Computed values

a learned potential (on structures that it relaxed and DFT didn't) predicts that InZn2CuO4 in P-3m1, #164 (ion: O, by: vacancy, directions: 1) has a migration barrier for O by vacancies along the easiest path, by a learned potential of 1.26 eV.
a learned potential (on structures that it relaxed and DFT didn't) gives α-tin monoxide (ion: O, by: vacancy, directions: 1) a migration barrier for O by vacancies along the easiest path, by a learned potential of 0.32 eV.